Bi segregated at the Σ7 (321)[-111] symmetric tilt grain boundary in fcc Au, one Au atom replaced by solute per 0.95 nm² of GB, 2.6 Å from the boundary plane / r2SCAN meta-GGA (remark: this method missed its lab check) / E_seg vs. substitutional solute in bulk Au (E_seg < 0: segregation favored) -0.29 eV